DFT results

| Compound | Space group | System | Theory | Substitutional energy [eV] |
|---|---|---|---|---|
| MgZnSi<sub>2</sub>P<sub>4</sub> | I-4 | Sn<sub>P</sub> defect, site fraction 1/16 | MACE-MPA-0 (machine-learned potential) | 1.7 |
| Na | Im-3m | Cd substituting for Na, 1 in 32 | DFT (r2SCAN) | 0.0 |